Simulation summary

Formula  Symmetry  System  Functional  Result
Ca₁₀(PO₄)₆Se  P-3  absolute temperature 300 K  DFT (r2SCAN)  100 × τ_4ph⁻¹/τ_total⁻¹ for heat-carrying modes 14; coherence contribution to lattice thermal conductivity in percent 43
GaPO₃S  P1  absolute temperature 600 K  DFT (r2SCAN)  100 × τ_4ph⁻¹/τ_total⁻¹ for heat-carrying modes 17; coherence contribution to lattice thermal conductivity in percent 4
CuSeO4  P-1  at 300 K  DFT (r2SCAN)  100 × τ_4ph⁻¹/τ_total⁻¹ for heat-carrying modes 14; coherence contribution to lattice thermal conductivity in percent 8
CaVP₄O₁₂  C2/c  absolute temperature 300 K  r2SCAN+U  100 × τ_4ph⁻¹/τ_total⁻¹ for heat-carrying modes 22; coherence contribution to lattice thermal conductivity in percent 23
BaPtH4  Immm  at 300 K  DFT (r2SCAN)  100 × τ_4ph⁻¹/τ_total⁻¹ for heat-carrying modes 12; coherence contribution to lattice thermal conductivity in percent 2
FeH₂P₂O₇  C2/c  absolute temperature 300 K  r2SCAN+U  100 × τ_4ph⁻¹/τ_total⁻¹ for heat-carrying modes 7; coherence contribution to lattice thermal conductivity in percent 11
CsK₂Sc(PO₄)₂  P-3m1  absolute temperature 300 K  DFT (r2SCAN)  100 × τ_4ph⁻¹/τ_total⁻¹ for heat-carrying modes 18; coherence contribution to lattice thermal conductivity in percent 21
GaP₃O₉  P2₁/c  absolute temperature 600 K  DFT (r2SCAN)  100 × τ_4ph⁻¹/τ_total⁻¹ for heat-carrying modes 17; coherence contribution to lattice thermal conductivity in percent 37
eldfellite (NaFe(SO₄)₂)  -  absolute temperature 300 K  r2SCAN+U  100 × τ_4ph⁻¹/τ_total⁻¹ for heat-carrying modes 11; coherence contribution to lattice thermal conductivity in percent 16
K2LiCoH6  P-3m1  at 300 K  DFT (r2SCAN)  100 × τ_4ph⁻¹/τ_total⁻¹ for heat-carrying modes 16
SrCo₂(AsO₄)₂  R-3  absolute temperature 300 K  r2SCAN+U  100 × τ_4ph⁻¹/τ_total⁻¹ for heat-carrying modes 25
Ta₃Sb(PO₄)₆  R3  absolute temperature 300 K  DFT (r2SCAN)  100 × τ_4ph⁻¹/τ_total⁻¹ for heat-carrying modes 11; coherence contribution to lattice thermal conductivity in percent 43
Ni2W(CN)8  I4/mcm  at 300 K  DFT (r2SCAN)  100 × τ_4ph⁻¹/τ_total⁻¹ for heat-carrying modes 5; coherence contribution to lattice thermal conductivity in percent 8
K2Sn(OH)6  R-3  at 300 K  DFT (r2SCAN)  100 × τ_4ph⁻¹/τ_total⁻¹ for heat-carrying modes 10; coherence contribution to lattice thermal conductivity in percent 10
SrHf₄(PO₄)₆  R-3  absolute temperature 300 K  DFT (r2SCAN)  100 × τ_4ph⁻¹/τ_total⁻¹ for heat-carrying modes 16; coherence contribution to lattice thermal conductivity in percent 30
HfTa(PO₄)₃  R3c  absolute temperature 300 K  DFT (r2SCAN)  100 × τ_4ph⁻¹/τ_total⁻¹ for heat-carrying modes 17; coherence contribution to lattice thermal conductivity in percent 38
CsInP₂O₇  P2₁/c  absolute temperature 300 K  DFT (r2SCAN)  100 × τ_4ph⁻¹/τ_total⁻¹ for heat-carrying modes 13; coherence contribution to lattice thermal conductivity in percent 39
SrGaGeH  P3m1  absolute temperature 600 K  DFT (r2SCAN)  100 × τ_4ph⁻¹/τ_total⁻¹ for heat-carrying modes 19
CdThMo₃O₁₂  P6₃/m  absolute temperature 300 K  DFT (r2SCAN)  100 × τ_4ph⁻¹/τ_total⁻¹ for heat-carrying modes 7; coherence contribution to lattice thermal conductivity in percent 29
CsVOF₃  Pbam  absolute temperature 300 K  r2SCAN+U  100 × τ_4ph⁻¹/τ_total⁻¹ for heat-carrying modes 10; coherence contribution to lattice thermal conductivity in percent 19
SrSeO₄  Cmcm  absolute temperature 300 K  DFT (r2SCAN)  100 × τ_4ph⁻¹/τ_total⁻¹ for heat-carrying modes 12; coherence contribution to lattice thermal conductivity in percent 5
NaBO₂  R-3c  absolute temperature 300 K  DFT (r2SCAN)  100 × τ_4ph⁻¹/τ_total⁻¹ for heat-carrying modes 13
TlZr₂(PO₄)₃  R-3c  absolute temperature 300 K  DFT (r2SCAN)  100 × τ_4ph⁻¹/τ_total⁻¹ for heat-carrying modes 10; coherence contribution to lattice thermal conductivity in percent 39
K₂CN₂  C2/m  absolute temperature 300 K  DFT (r2SCAN)  100 × τ_4ph⁻¹/τ_total⁻¹ for heat-carrying modes 13; coherence contribution to lattice thermal conductivity in percent 6